Compound	Symmetry	System	Theory	Remark	Result
zinc-blende GaP	F-43m	interstitial Pt	G0W0@r²SCAN + r²SCAN relaxation energies	a lower state may be missing; spin-orbit coupling matters here, and is left out; less sure for a partly filled d or f shell; a charge may not be stable; not converged with the cell's size; not checked against measurements	transition level above valence band (+2/+1) 0.13 eV
4H-SiC	-	(Be_Si–Be_Si) defect complex, lowest-energy configuration for each charge state	DD-r²SCAN	not checked against measurements	transition level above valence band (0/-1) 0.46 eV; pressure coefficient of the transition level's height above the valence band (0/-1) 2 meV/GPa; pressure coefficient of the transition level's depth below the conduction band (0/-1) 1 meV/GPa
wurtzite AlN	P63mc	(Zn_Al–v_N) defect complex, spin state with total moment 0 μB for defect charge +2 and 1 μB for defect charge +1	DD-r²SCAN	-	transition level above valence band (+2/+1) 1.85 eV; transition level below conduction band (+2/+1) 4.80 eV
β-Si3N4	P63/m	(P_Si–Ti_Si) defect complex, lowest-energy configuration for each charge state	DD-r²SCAN	not checked against measurements	transition level above valence band (+1/0) 3.30 eV; pressure coefficient of the transition level's height above the valence band (+1/0) 15 meV/GPa; pressure coefficient of the transition level's depth below the conduction band (+1/0) -1 meV/GPa